Calculated properties

thermal ALD of Ru on Ru(0001) using Ru(TMM)(p-cymene) followed by N2H4, doses: 10 Pa for 2 s then 100 Pa for 10 s, with 5 s purges, cymene: p-cymene, tmm: trimethylenemethane by a mean-field microkinetic model on r2SCAN+rVV10//rev-vdW-DF2 (worse than guessing on published processes) (remark: this model missed its lab check; the model has no sink for the precursor's carbon, so any that stays limits growth; self-limited growth) => net Ru growth per cycle (400 °C) 1.3 atoms/nm²
thermal ALD of RuSi on Ru/Si-terminated CsCl-type RuSi(110) from RuCp2, then Si2H6, doses: 10 Pa for 2 s then 100 Pa for 10 s, with 5 s purges by a mean-field microkinetic model on r2SCAN+rVV10//rev-vdW-DF2 (worse than guessing on published processes) (remark: this model missed its lab check; growth from the precursor alone may be false; the model has no sink for the precursor's carbon, so any that stays limits growth; no growth of RuSi, with solid SiC favoured; that may be false, as this functional puts deposition too far uphill; not yet steady) => net Ru growth per cycle (300 °C) 0.00 atoms/nm², net Si growth per cycle (300 °C) 0.00 atoms/nm²